crystal & symmetry & functional & resistivity at 300 K [μΩ cm] \\
\hline
tetragonal ZrTa$_2$W$_3$ & P4/mmm & r2SCAN & 14.9 \\
VWIr2 & Cmmm & PBEsol & 13.4 \\
tetragonal YHfRuAg & P4mm & r2SCAN & 25.2 \\
orthorhombic VPd$_2$ & Immm & PBEsol & 14.1 \\